Q: What does PBEsol give for Al5Se8 (space group F-43m, no. 216)?
A: The heat of formation is -0.76 eV per atom.

Q: What does TASK give for Ag2GeTeS2 (space group Imm2, no. 44)?
A: The theoretical energy difference ΔEg between the smallest direct and fundamental band gaps in TASK is 0.00 eV.

Task: estimate the r2SCAN+rVV10 result for the (110) Ba2ThSe4 surface (space group Pbam, no. 55).
Answer: ionisation energy 3.51 eV

Task: estimate the r2SCAN with the coupling to phonons result for Nb3Te2 (space group I4/mmm, no. 139).
Answer: r2SCAN Sommerfeld coefficient 8.58 mJ/(mol K²)